* 4H-SiC (P6₃mc), fluorine-vacancy pair (FC–VSi), lowest-energy configuration for each charge state: HSE06 hybrid DFT (remark: its two charges lie on unlike sites or axes; not checked against measurements) (+1/0) thermodynamic transition level above the valence band edge 1.74 eV, d(ET − EV)/dp, +1/0 level 3 meV/GPa, pressure coefficient of EC − ε(+1/0) -1 meV/GPa
* one La atom inserted into an a-C:H network containing 36% hydrogen, cell average, taking the minimum-energy configuration from each cell: r2SCAN meta-GGA (remark: not checked against measurements; the glass is a bond-switching model) (+1/0) thermodynamic transition level above the valence band edge 1.00 eV